r2SCAN on r2SCAN+rVV10 geometries run on GeSe with an amorphous structure, reaction Ge-Se + HCl → Ge-Cl + H-Se of one molecule with one Ge-Se bond, at one 2.4 Å bond picked as typical, with the attacked Ge bonded to 2 Se and 2 Ge, and the leaving Se to 2 Ge at an angle of 96° to the bond (remark: barely checked against measurements; a learned potential made the glass; other bonds change too; probably about 0.2 eV too low, to judge by coupled cluster on molecules; the highest of 2 saddles; the attacked bond doesn't fully break) finished: transition-state energy relative to the gas-phase molecule and pristine glass = 1.51 eV, Ea (from the molecule's lowest state next to the bond) = 1.18 eV
r2SCAN with HSE06 band edges run on alpha-beryllium monoxide, Cr interstitial defect (Cr_i) (remark: a lower state may be missing; an unsure finite-size correction) finished: ZPL position for hole capture by a center of charge +1 = 5.19 eV, relaxation energy E_rel (hole capture, initial charge +1) = 1.48 eV, average phonon energy for hole capture in charge state +1 = 109 meV, lower bound to the Huang-Rhys S factor for hole capture at a centre in charge state +1 = 13.5, classical activation energy for non-radiative capture of a hole by the defect with charge +1 = 2.33 eV, PL band width W(300 K) for hole capture by the +1 state = 0.96 eV
HSE06 run on SiO2/Si(001) interface, Si dangling bond (backed by three Si, a centre of the Pb family) near the interface, 0.9 Å into the Si from interface 1, total charge 0, reaction: Si• + H2 → Si-H + H (remark: one path at one site in one model; this method missed its lab check) finished: reaction energy ΔEr with non-interacting reactants and non-interacting products = 1.04 eV
PBE0-D3(BJ)//ωB97X-D3(BJ) run on gas-phase conversion of Al(C2H5)(CH3O)2 to Al(CH3O)3 via protonolysis by CH3OH with release of C2H6 finished: enthalpy change from reactants to products at 298 K = -129.7 kJ/mol